Simulation summary

## marcasite-type FeSe2 (space group Pnnm), (100) surface, 21.2 Å film
DFT (LDA) results
computed band gap: 0.00 eV
experiment: bulk FeSe2 (Pnnm): band gap 0.9 eV

## InGaSe2 (space group R3m), sheet, 2 layers
DFT (LDA) results
computed band gap: 0.82 eV

## tetragonal AuPS₄ (space group I-4, No. 82), (100) facet, 6.6 Å thick film
HSEsol results
computed band gap: 1.87 eV

## BaSrTi2O6 (space group P4/mmm)
hybrid DFT (HSE06) results
computed band gap: 3.26 eV
experiment: Ba0.5Sr0.5TiO3 (alloy, Pm-3m): optical gap 3.96 eV (film)

## InGa2N3 (space group Cmc21)
HSE06@PBE results
computed band gap: 2.16 eV

## delafossite copper indium oxide (space group R-3m, No. 166), (10-10) facet, 5.8 Å thick film
RPBE results
computed band gap: 0.00 eV

## orthorhombic FeCoPd₂ (space group Pmmm, No. 47), (110) facet, 8.7 Å thick film
DFT (PBE) results
computed band gap: 0.00 eV

## orthorhombic SnSi₅ (space group Imm2, No. 44), (010) facet, film thickness: 17.8 Å, termination: H
HSE06@PBE results
computed band gap: 1.09 eV

## monoclinic Hg₂Zn₃Te₃Se₂ (space group Cm, No. 8)
PBE0 results
computed band gap: 0.85 eV

## trigonal MgSiN₂ (magnesium silicon nitride) (space group P3m1, No. 156), (11-20) facet, 9.3 Å thick film
DFT (PBEsol) results
computed band gap: 1.73 eV
experiment: bulk MgSiN2 (Pna21): band gap 5.6 eV (X-ray emission and absorption)

## rhombohedral CdBe₄S₃Se₂ (space group R3m, No. 160)
hybrid DFT (HSE06) results
computed band gap: 3.12 eV

## monoclinic Sb₄S₃SeTe₂ (space group Pm, No. 6), ultrathin sheet, number of layers: 3
PBE+D3(BJ) results
computed band gap: 0.20 eV